formula	method	remark	electron barrier [eV]	hole barrier [eV]
InAlP2(110) covered by Be	r²SCAN with HSE06 band edges	this method failed a lab check: a barrier's change between two contacts on one III–V crystal; this method failed a lab check: a barrier's change between two nitrides or other such compounds on Si or Ge	0.968	1.26